Simulation summary

Q: What does r2SCAN + spin-orbit coupling give for Cu10Hg3Zn2Sn5S20 [C2]?
A: The magnitude of the valence-band spin splitting is 0.00 meV, the spin-splitting parameter α of the valence band is 0.18 eV Å, the SOC-induced conduction-band spin splitting is 0.00 meV and the CB spin-splitting coefficient α is 0.45 eV Å.

Task: estimate the r2SCAN + spin-orbit coupling result for Sr6ScAl(BO3)6 [R-3].
Answer: magnitude of the valence-band spin splitting 0.00 meV, spin-splitting parameter α of the valence band 0.00 eV Å, SOC-induced conduction-band spin splitting 0.00 meV and CB spin-splitting coefficient α 0.00 eV Å

Task: estimate the r2SCAN + spin-orbit coupling result for Sr3Ga3SbSi2O14 [P321].
Answer: magnitude of the valence-band spin splitting 14 meV and SOC-induced conduction-band spin splitting 0.00 meV

Q: What does r2SCAN + spin-orbit coupling give for MgInGaO4 [R3m]?
A: The magnitude of the valence-band spin splitting is 5 meV and the SOC-induced conduction-band spin splitting is 0.00 meV.

Q: What does r2SCAN + spin-orbit coupling give for Tl2TiCl6 [Fm-3m]?
A: The magnitude of the valence-band spin splitting is 0.00 meV, the spin-splitting parameter α of the valence band is 0.00 eV Å, the conduction-band spin-orbit splitting ΔSO is 0.019 eV, the SOC-induced conduction-band spin splitting is 0.00 meV and the CB spin-splitting coefficient α is 0.00 eV Å.

Q: What does r2SCAN + spin-orbit coupling give for TlCdSbCl6 [P312]?
A: The magnitude of the valence-band spin splitting is 0.00 meV, the spin-splitting parameter α of the valence band is 0.06 eV Å and the SOC-induced conduction-band spin splitting is 260 meV.

Task: estimate the r2SCAN + spin-orbit coupling result for Na2Nb3Cl9 [C2/m].
Answer: magnitude of the valence-band spin splitting 0.00 meV, spin-splitting parameter α of the valence band 0.00 eV Å, SOC-induced conduction-band spin splitting 0.00 meV and CB spin-splitting coefficient α 0.00 eV Å

Q: What does r2SCAN + spin-orbit coupling give for Na4Sc3AsS8 [R-3m]?
A: The magnitude of the valence-band spin splitting is 0.00 meV, the spin-splitting parameter α of the valence band is 0.00 eV Å, the SOC-induced conduction-band spin splitting is 0.00 meV and the CB spin-splitting coefficient α is 0.00 eV Å.

Q: What does r2SCAN + spin-orbit coupling give for Sc3SI4Br3 [P3m1]?
A: The magnitude of the valence-band spin splitting is 0.00 meV, the spin-splitting parameter α of the valence band is 0.05 eV Å and the SOC-induced conduction-band spin splitting is 0.00 meV.

Q: What does r2SCAN + spin-orbit coupling give for Rb6MoP4 [P63mc]?
A: The magnitude of the valence-band spin splitting is 0.00 meV and the SOC-induced conduction-band spin splitting is 0.00 meV.

Task: estimate the r2SCAN + spin-orbit coupling result for Th2Ta6O19 [P63/mcm].
Answer: magnitude of the valence-band spin splitting 0.00 meV, spin-splitting parameter α of the valence band 0.00 eV Å, SOC-induced conduction-band spin splitting 0.00 meV and CB spin-splitting coefficient α 0.00 eV Å

Task: estimate the r2SCAN + spin-orbit coupling result for PbGe3Br8 [R-3m].
Answer: magnitude of the valence-band spin splitting 0.00 meV, spin-splitting parameter α of the valence band 0.00 eV Å, SOC-induced conduction-band spin splitting 0.00 meV and CB spin-splitting coefficient α 0.00 eV Å

Task: estimate the r2SCAN + spin-orbit coupling result for MgCdZn2O4 [I-42m].
Answer: magnitude of the valence-band spin splitting 0.00 meV, spin-splitting parameter α of the valence band 0.05 eV Å and SOC-induced conduction-band spin splitting 0.00 meV

Task: estimate the r2SCAN + spin-orbit coupling result for Na9LuSi4S12 [C2].
Answer: magnitude of the valence-band spin splitting 0.00 meV and SOC-induced conduction-band spin splitting 54 meV

Task: estimate the r2SCAN + spin-orbit coupling result for CdPaTaO6 [P-31c].
Answer: magnitude of the valence-band spin splitting 0.00 meV, spin-splitting parameter α of the valence band 0.00 eV Å, SOC-induced conduction-band spin splitting 0.00 meV and CB spin-splitting coefficient α 0.00 eV Å

Task: estimate the r2SCAN + spin-orbit coupling result for Li2SrBr4 [C2/m].
Answer: magnitude of the valence-band spin splitting 0.00 meV, spin-splitting parameter α of the valence band 0.00 eV Å, SOC-induced conduction-band spin splitting 0.00 meV and CB spin-splitting coefficient α 0.00 eV Å